Within r2SCAN meta-GGA, a neutral copper-on-zinc antisite defect (site 1 of 3) in tetragonal MgLa2Cu3Zn4 (P-4m2, tetragonal) (periodic cell with 40 atoms) is found to have a mean outward displacement of first-shell atoms from the defect site of -0.008 Å and a largest displacement of a host atom of 0.038 Å.
A neutral nickel monovacancy (site 3 of 7) in orthorhombic CoPdNi14 (Amm2, orthorhombic) (periodic cell with 48 atoms) was studied in r2SCAN meta-GGA, where its mean outward displacement of first-shell atoms from the defect site equals -0.020 Å and its largest displacement of a host atom equals 0.059 Å.
A neutral magnesium-on-niobium antisite defect (site 2 of 2) in monoclinic MgZrNb2O8 (C2, monoclinic) (periodic cell with 24 atoms) was studied in r2SCAN meta-GGA, where its mean outward displacement of first-shell atoms from the defect site equals 0.171 Å and its largest displacement of a host atom equals 0.276 Å.
Within r2SCAN meta-GGA, a neutral Zr vacancy in Zr2NiAl8 (P4/mmm) (33-atom cell) is found to have a mean outward displacement of first-shell atoms from the defect site of -0.071 Å and a largest displacement of a host atom of 0.088 Å.
Within r2SCAN meta-GGA, a neutral Ge-on-Ca antisite in Ca3AuAl3Ge2 (P31m) (27-atom cell) is found to have a mean outward displacement of first-shell atoms from the defect site of -0.033 Å and a largest displacement of a host atom of 0.163 Å.
Within HSE06 hybrid DFT, a neutral oxygen monovacancy (site 8 of 8) in monoclinic HfTi2VO8 (Cm, monoclinic) (periodic cell with 36 atoms) is found to have a mean outward displacement of first-shell atoms from the defect site of 0.224 Å and a largest displacement of a host atom of 0.415 Å.
Within r2SCAN meta-GGA, a neutral lanthanum monovacancy in orthorhombic LaRhGe2 (Cmcm, orthorhombic) (periodic cell with 32 atoms) is found to have a mean outward displacement of first-shell atoms from the defect site of -0.019 Å and a largest displacement of a host atom of 0.095 Å.
A neutral aluminum-on-tantalum antisite defect (next to 3 Al, 3 Fe, 9 Mn and 1 Ta) in trigonal Ta3Mn7FeAl (P3m1, trigonal) (periodic cell with 36 atoms) was studied in r2SCAN meta-GGA, where its mean outward displacement of first-shell atoms from the defect site equals -0.018 Å and its largest displacement of a host atom equals 0.041 Å.
Within r2SCAN meta-GGA, a neutral hafnium monovacancy in tetragonal Hf2Pt9Bi (P4/mmm, tetragonal) (periodic cell with 24 atoms) is found to have a mean outward displacement of first-shell atoms from the defect site of -0.044 Å and a largest displacement of a host atom of 0.300 Å.
A neutral As vacancy (site 1 of 6) in In2Al5As6Sb (Cm) (42-atom cell) was studied in r2SCAN meta-GGA, where its mean outward displacement of first-shell atoms from the defect site equals -0.231 Å and its largest displacement of a host atom equals 0.576 Å.
Within r2SCAN meta-GGA, a neutral magnesium monovacancy in monoclinic MgY2ZrO6 (P21/c, monoclinic) (periodic cell with 40 atoms) is found to have a mean outward displacement of first-shell atoms from the defect site of 0.086 Å and a largest displacement of a host atom of 0.173 Å.
Within r²SCAN+D3(BJ), a neutral Hf vacancy (site 4 of 4) in Hf4SSeTe6 (Pm) (24-atom cell) is found to have a mean outward displacement of first-shell atoms from the defect site of 0.240 Å and a largest displacement of a host atom of 1.799 Å.